Computed values

NiSiO3 (C2/c), (001) surface, 9.7 Å film / GGA-PBEsol (remark: doubtful: the cells may differ in a second way, such as a distortion that only some of them made, so their differences needn't come from the stated change) / specific surface energy: 1.1 J/m2
La₃In₂(010) (Immm, No. 71), thickness t = 7.4 Å / GGA-PBEsol / specific surface energy: 1.0 J/m2
W₇Cr₆(101̄1) (R3̄m, No. 166), thickness t = 8.2 Å / r²SCAN / specific surface energy: 3.5 J/m2
CoPTe(100) (Pmn2₁, No. 31), thickness t = 5.4 Å / HSE06 (remark: doubtful: it includes the strain energy of another functional's geometry) / specific surface energy: 1.2 J/m2
La₂Sc₂BiSb(100) (I4mm, No. 107), thickness t = 6.8 Å / GGA-PBEsol / specific surface energy: 1.1 J/m2
GaAlPAs(112̄0) (P3m1, No. 156), thickness t = 7.8 Å / PET-OMat-S (machine-learned potential) / specific surface energy: 0.6 J/m2
Zr₅Mo(110) (P4/mmm, No. 123), thickness t = 4.7 Å / r²SCAN / specific surface energy: 1.5 J/m2
Mg₂Sc₂Ag₃(0001) (R3̄m, No. 166), thickness t = 14.2 Å / PET-OMat-S (machine-learned potential) / specific surface energy: 0.7 J/m2
NiSn₃(0001) (P6₃/m, No. 176), thickness t = 4.0 Å / r²SCAN / specific surface energy: 0.6 J/m2
CeS₂(100) (P4/nmm, No. 129), thickness t = 4.0 Å / SevenNet-0 (machine-learned potential) / specific surface energy: 0.1 J/m2
NaSrBi(101̄0) (P6̄2m, No. 189), thickness t = 14.4 Å / GGA-PBEsol / specific surface energy: 0.6 J/m2
Ta4C2N (R-3m), (11-20) surface, 4.7 Å film / MACE-MPA-0 (machine-learned potential) / specific surface energy: 2.7 J/m2
R-Nb₂O₅(010), thickness t = 9.6 Å / r²SCAN+D3(BJ) (remark: doubtful: it includes the strain energy of another functional's geometry) / specific surface energy: 1.0 J/m2
BaAgI₃(001) (C2/m, No. 12), thickness t = 15.2 Å / optB88-vdW (remark: doubtful: it includes the strain energy of another functional's geometry) / specific surface energy: 0.3 J/m2
TiV3C2P2 (P3m1), (11-20) surface, 7.6 Å film / r²SCAN / specific surface energy: 2.6 J/m2
LaIr2B2C (I4/mmm), (100) surface, 5.8 Å film / HSE06 (remark: doubtful: it includes the strain energy of another functional's geometry) / specific surface energy: 2.2 J/m2
ScHf₂Si₂(100) (P4/mbm, No. 127), thickness t = 10.5 Å / HSE06 (remark: doubtful: it includes the strain energy of another functional's geometry) / specific surface energy: 2.2 J/m2
hexagonal FeNiGe(101̄0), thickness t = 10.4 Å / optB88-vdW (remark: not the ground state; doubtful: it includes the strain energy of another functional's geometry) / specific surface energy: 1.6 J/m2
Pd₆SnSb₂(101̄0) (P6̄2m, No. 189), thickness t = 19.3 Å / r²SCAN / specific surface energy: 1.0 J/m2
RbTl₂F₇(100) (Cmmm, No. 65), thickness t = 13.8 Å / HSE06 / specific surface energy: 0.2 J/m2
WRu₅(101̄0) (P6̄2m, No. 189), thickness t = 12.2 Å / TM (remark: doubtful: it includes the strain energy of another functional's geometry) / specific surface energy: 3.9 J/m2
CdZn₂Se₃(010) (Cc, No. 9), thickness t = 18.4 Å / r²SCAN / specific surface energy: 0.4 J/m2
RuRh₄Al₅(110) (P4/mmm, No. 123), thickness t = 4.2 Å / PET-MAD-S 1.6 (machine-learned potential) / specific surface energy: 2.3 J/m2
Ir₃Rh(100) (I4/mmm, No. 139), thickness t = 9.5 Å / r²SCAN+rVV10 / specific surface energy: 3.5 J/m2
In3GaAs4 (P3m1), (11-20) surface, 10.5 Å film / r²SCAN / specific surface energy: 0.5 J/m2
CrRh₅(101̄0) (P6̄2m, No. 189), thickness t = 4.0 Å / r²SCAN+rVV10 / specific surface energy: 2.9 J/m2
BaMgPtGe₂(100) (I4̄m2, No. 119), thickness t = 8.8 Å / HSE03 (remark: doubtful: it includes the strain energy of another functional's geometry) / specific surface energy: 0.8 J/m2
Ni3ZnAl2 (P4/mmm), (110) surface, 8.1 Å film / HISS (remark: doubtful: it includes the strain energy of another functional's geometry) / specific surface energy: 1.8 J/m2
RuCu₅(100) (C2/m, No. 12), thickness t = 15.4 Å / PET-OMAD-S (machine-learned potential) / specific surface energy: 1.8 J/m2
Sr₅Se₄Te(100) (I4/m, No. 87), thickness t = 9.9 Å / HSE06 / specific surface energy: 0.5 J/m2
Ag₂Cu(001) (Fmmm, No. 69), thickness t = 16.4 Å / r²SCAN / specific surface energy: 1.0 J/m2
Co₄NiCu(112̄0) (P3m1, No. 156), thickness t = 7.4 Å / EAM (force field) / specific surface energy: 2.1 J/m2